{"formula": "Li₃Ba₃Zn₂P₂(0001) surface", "sg": "R3m", "xc": "RPBE", "DFT-RPBE adsorption energy E_ads of H [eV]": -0.45, "DFT-RPBE adsorption energy E_ads of N [eV]": -0.52, "RPBE adsorption energy of H relative to that of N [eV]": 0.07}